compound & case & theory & ionization energy [eV] \\
\hline
germanous oxide & atomically thin sheet & r2SCAN & 5.92 \\